Simulation summary

triclinic ScSeTe (No. 2)
functional: SevenNet-l3i5 (machine-learned potential)
frequency of the lowest Γ-point optical mode (negative values denote imaginary frequencies): 59.36 cm⁻¹

W9Nb2 (C2/m)
functional: PET-OMAD-S (machine-learned potential)
frequency of the lowest Γ-point optical mode (negative values denote imaginary frequencies): 108.7 cm⁻¹